beta-Y2Si2O7 (space group C2/m), (110) surface, 16.3 Å film by DFT-PBE -> mean distance to the nearest neighbour 1.750 Å, distance between the film's outermost nuclei 15.12 Å, shortest distance between two atoms 1.627 Å
In2SeS (space group P-6m2), Sb_Se, sublattice concentration 1/8 by PBE+D3(BJ) (remark: doubtful) -> net spin moment of the cell 0.427 μB, largest spin moment on one atom 0.091 μB
wurtzite CuCl (space group P63mc) by DFT (LDA) -> energy of formation -0.56 eV per atom [experimental value: CuCl (F-43m): formation enthalpy = -136.4 kJ/mol (298 K)]
AgCuIn4 (space group Cmme) by DFT-PBEsol (remark: without LO-TO splitting) -> top optical phonon 215 cm⁻¹
delta-HfN, Va_Hf⁰, simulation box of 32 atoms by DFT-PBE -> density of states within about 0.4 eV of the Fermi level 0.289 states/eV per atom
VTaBe2B2 (space group P-6m2), Va_B⁰, 24-site supercell, all Δμ = 0 relative to the elemental phases by DFT-PBE (remark: doubtful: it includes the strain energy of another functional's geometry) -> defect formation energy 3.06 eV
WN (space group P6_3mc), (10-10) slab, 7.6 Å thick by PET-OMAD-S (machine-learned potential) -> surface energy 1.55 J/m²
Nb4ZrHf3N8 (space group P-6m2), Va_N⁰ (next to 3 Hf and 3 Nb), 32-site supercell, all Δμ = 0 relative to the elemental phases by MACE-MPA-0 (machine-learned potential) -> defect formation energy 2.33 eV
Ta7Nb (space group Im-3m), Ti substituting for Ta (next to 8 Ta), 1 in 28 by DFT-PBE -> density of states within about 0.4 eV of the Fermi level 1.353 states/eV per atom
BN (space group P-6m2), 2D form, 2-layer by AM05 (remark: doubtful) -> ionization potential 5.95 eV
hexagonal La2O3 by SevenNet-l3i5+D3(BJ) (machine-learned potential) -> energy of formation -3.52 eV per atom [experimental value: formation enthalpy = -1794 kJ/mol (A-type)]
NbTaC2 (space group P4/mmm), (110) slab, 11.1 Å thick by WC -> density of states within about 0.2 eV of the Fermi level 0.352 states/eV per atom